{"compound": "NbV3O10", "space_group": "Pm", "method": "LDA", "remark": "doubtful", "CBM effective mass [mₑ]": 1.73}
{"compound": "Ga4Ba3Si2", "space_group": "C2/m, monoclinic", "system": "(110) surface plane, 4.0 Å film", "method": "r2SCAN", "vacuum work function [eV]": 2.86}